Calculated properties

formula  system  functional  remark  net charge on O from ground-state IAO population analysis [e]
amorphous HfO2 on amorphous SiO2  O atom (bonded to 3 Hf at 1.99 to 2.24 Å; 3.6 Å from the defect's centre; 3.1 Å into the amorphous HfO2 from the interface) at interstitial O (charge +2; 5.4 Å into the amorphous HfO2 from the interface) in a stack  HSE  one small model of the interface; includes a wider rearrangement of the stack  -0.78
film of Hf<sub>0.5</sub>Zr<sub>0.5</sub>O<sub>2</sub> on SiO<sub>2</sub>-covered Si(001)  O atom (bonded to 3 Zr at 2.02 to 2.45 Å and 1 Hf at 2.22 Å; 2.3 Å from the defect's centre; 2.7 Å into the amorphous Hf0.5Zr0.5O2 from the SiO2/Hf0.5Zr0.5O2 interface nearest the channel's lower face) at an O vacancy (charge +2; 0.9 Å into the amorphous Hf0.5Zr0.5O2 from the SiO2/Hf0.5Zr0.5O2 interface nearest the channel's lower face) in a stack  HSE  one small model of the interface; includes a wider rearrangement of the stack; atoms move off their sites  -0.81
o-Hf<sub>0.5</sub>Zr<sub>0.5</sub>O<sub>2</sub>(100) on a-SiO<sub>2</sub>  O atom (bonded to 1 Si at 1.63 Å, 1 Hf at 2.09 Å and 1 Zr at 2.33 Å; 3.2 Å from the defect's centre; at the interface) at an O vacancy with added H (charge 0; spin moment 1 μB; 0.7 Å into the orthorhombic Hf0.5Zr0.5O2 from the interface) in a stack  HSE  one small model of the interface; the alloy is an ordered stand-in  -0.85
SiO<sub>2</sub>/Si(001) stack  O atom (bonded to 2 Si at 1.60 to 1.66 Å with an angle of 138°; 1.6 Å from the defect's centre; 0.8 Å into the Si from the interface) at a Si dangling bond (backed by two Si and one O) (charge +1; 1.7 Å into the Si from the interface) in a stack  HSE  one small model of the interface  -0.85
amorphous ZrO2 on amorphous Al2O3  O atom (bonded to 4 Al at 1.75 to 2.22 Å; 3.0 Å from the defect's centre; 2.2 Å into the amorphous Al2O3 from the interface) at an O vacancy (charge +2; 3.0 Å into the amorphous Al2O3 from the interface) in a stack  HSE  one small model of the interface; includes a wider rearrangement of the stack  -0.86
amorphous Al<sub>2</sub>O<sub>3</sub>/amorphous InGaZn<sub>4</sub>O<sub>7</sub> heterostructure  O atom (bonded to 2 Al at 1.78 to 1.92 Å and 2 Zn at 2.02 to 2.15 Å; 2.7 Å from the defect's centre; 0.2 Å into the amorphous Al2O3 from the interface) at an O vacancy with added F (charge +1; 2.1 Å into the amorphous Al2O3 from the interface) in a stack  HSE  one small model of the interface  -1.05
SiO2 on Si0.75Ge0.25(001) strained to Si  O atom (bonded to 2 Si at 1.62 to 1.68 Å with an angle of 124°; 2.6 Å from the defect's centre; 1.5 Å into the amorphous SiO2 from the interface) at an O vacancy (charge 0; 1.8 Å into the amorphous SiO2 from the interface) in a stack  HSE  one small model of the interface; the alloy is an ordered stand-in  -0.92
HfO2/SiO2 on Si0.75Ge0.25(001) strained to Si  O atom (bonded to 1 H at 0.98 Å, 1 Si at 1.70 Å and 1 Hf at 2.19 Å; bonded to the added H; 2.3 Å into the amorphous SiO2 from the SiO2/HfO2 interface nearest the channel's lower face) at interstitial H (charge +1; 2.8 Å into the amorphous SiO2 from the SiO2/HfO2 interface nearest the channel's lower face) in a stack  HSE  one small model of the interface; the alloy is an ordered stand-in  -0.79